Within RPBE ΔSCF on r2SCAN+rVV10 geometries, a surface Ta atom (bonded to 4 N, and to O of the adsorbate; 0.1 Å below the adsorbate-free surface's top heavy atom) beside adsorbed atomic O on adsorbate-free cubic-phase TaN(100) with structural distortion (θ = 0.65 nm⁻²) (remark: its lab check passed, but had no case like this; the thin slab distorts; the surface is metastable, as it has a lower form; a lower magnetic state wasn't used; the slab is probably too thin, so it may be 0.4 eV off; a bond of the surface opens) is found to have a ΔE<sub>B</sub>(Ta 4f7/2) relative to the substrate line of 0.02 eV.